Crystal & Space group & System & Method & Calculated E_gap [eV] \\
\hline
yttrium platinum gallium germanide YPt2GaGe & P4/nmm & - & hybrid DFT (HSE06) & 0.00 \\
As3 Cd2 P1 Pb1 Sn1 & P1 & - & DFT-PBEsol & 0.00 \\
Pd-Fe-Ni compound PdFe4Ni2 & P-1 & - & DFT (r2SCAN) & 0.00 \\
Na2HgSnSe4 & I-4 & (100) surface, 16.8 Å film & hybrid DFT (HSE06) & 2.13 \\